First-principles data

Q: What does r2SCAN give for NbCrTi₄Si₂C₈ in Pm, #6?
A: The formation enthalpy is -0.15 eV/atom.

Q: What does PBEsol give for ordered AlAs₀.₇₅Sb₀.₂₅ in R3m, #160?
A: The formation enthalpy is -0.32 eV/atom.

Q: What does SCAN give for CdZrO3 in R-3 (remark: doubtful: it includes the strain energy of another functional's geometry)?
A: The formation enthalpy is -2.77 eV/atom.

Task: estimate the GAM result for FeRu2 in I4/mmm.
Answer: formation enthalpy 0.14 eV/atom

Q: What does mBEEF give for YbGa₂P₂ in P-3m1, #164?
A: The formation enthalpy is -0.54 eV/atom.

Q: What does N12 give for CoPtNi₂Si₅ in Imm2, #44?
A: The formation enthalpy is -0.48 eV/atom.

Q: What does HSE06 give for AgLiAl₂Te₄ in I-4, #82 (remark: doubtful: it includes the strain energy of another functional's geometry)?
A: The formation enthalpy is -0.67 eV/atom.

Q: What does PBEsol+D3(BJ) give for La₄ZnAg₅ in Amm2, #38 (remark: doubtful: it includes the strain energy of another functional's geometry)?
A: The formation enthalpy is -0.17 eV/atom.

Task: estimate the PBEsol result for LiRu₂P in Cmcm, #63.
Answer: formation enthalpy -0.37 eV/atom

Task: estimate the PBEsol result for ordered GaP₀.₅Sb₀.₅ in Pmc2₁, #26.
Answer: formation enthalpy -0.21 eV/atom

Q: What does MACE-MPA-0 (machine-learned potential) give for PdCo₂Sn₄ in C2/m, #12?
A: The formation enthalpy is -0.22 eV/atom.

Task: estimate the PBEsol result for WRh₂Ga in I4/mmm, #139.
Answer: formation enthalpy -0.28 eV/atom

Task: estimate the mBEEF result for LaCu₃O₄ in Pm-3n, #223 (remark: doubtful: it includes the strain energy of another functional's geometry).
Answer: formation enthalpy -1.58 eV/atom

Q: What does PBEsol give for Ga₄AlAsBi₄ in Imm2, #44?
A: The formation enthalpy is 0.03 eV/atom.

Q: What does r2SCAN give for Sc₂Ti₂BiSb in I4mm, #107?
A: The formation enthalpy is -0.64 eV/atom.

Q: What does rev-vdW-DF2 give for HfPt2S2Se4 in P-3m1?
A: The formation enthalpy is -0.81 eV/atom.

Q: What does PET-OMat-S (machine-learned potential) give for NbMoSi₂C₄ in P3m1, #156 (30% unlike-species pairs, P3m1 ordering)?
A: The formation enthalpy is 0.17 eV/atom.

Q: What does BEEF-vdW give for NiGe (nickel germanide) in F-43m, #216?
A: The formation enthalpy is 0.26 eV/atom.

Task: estimate the optB88-vdW result for NaAlTiSe₄ in I-4, #82.
Answer: formation enthalpy -1.07 eV/atom

Q: What does optB88-vdW give for InGa2BP4 in R3m?
A: The formation enthalpy is -0.14 eV/atom.

Q: What does RPA@r2SCAN give for Ni₂CuGa in P4/mmm, #123?
A: The formation enthalpy is -0.27 eV/atom.

Q: What does SCAN+rVV10 give for Na₂PbI₄ in Imma, #74 (46% unlike-species pairs, Imma ordering) (remark: doubtful: it includes the strain energy of another functional's geometry)?
A: The formation enthalpy is -1.27 eV/atom.

Task: estimate the r2SCAN result for Na₂Li₂TaO₄ in C2/m, #12.
Answer: formation enthalpy -2.24 eV/atom

Q: What does MS2 give for Sc₂CuAlO₅ in P3m1, #156 (remark: doubtful: it includes the strain energy of another functional's geometry)?
A: The formation enthalpy is -2.65 eV/atom.